Calculated properties

## gaseous Mo(O2CH)2, name: bis(formato)molybdenum
binary-encounter-Bethe (BEB) theory on G0W0 levels//ωB97X-D3(BJ) results
remark: not checked against measurements
σ_ion (total, electron impact, 70 eV): 15.4 Å²
σ_ion (total, electron impact, 100 eV): 15.6 Å²
σ_ion (total, electron impact, 200 eV): 13.1 Å²
σ_ion (total, electron impact, 500 eV): 8.12 Å²
σ_ion (total, electron impact, 1000 eV): 5.03 Å²